DFT results

Crystal & System & Method & Remark & Result \\
\hline
H-decorated O vacancy near the interface of amorphous HfO2 on amorphous InGaZn4O7 & z = 1.8 Å into amorphous HfO2, with z = 0 at interface 1 & HSE06 & one site in one model; a metastable level; includes a wider rearrangement of the stack; this method missed its lab check & (+2/+1) charge transition level above the a-InGaZn4O7 VBM 1.22 eV \\
near-interfacial O_i defect in an a-Al2O3/a-InGaZn4O7 stack & 7.0 Å into the amorphous InGaZn4O7 from interface 2, bonded to 1 In + 3 Zn at charge +2, bonded to 1 Ga + 2 In + 1 Zn at charge -2 & HSE06 & one site in one model; a metastable level; the glass itself may hold the carrier; the defect moves or rebonds away from this site; not converged with the cell's size; this method missed its lab check & (-1/-2) charge transition level above the a-InGaZn4O7 VBM 0.91 eV; E_CBM(a-InGaZn4O7) − ε(-1/-2) 1.56 eV; (-1/-2) charge transition level above the a-Al2O3 VBM 1.21 eV; E_CBM(a-Al2O3) − ε(-1/-2) 4.23 eV \\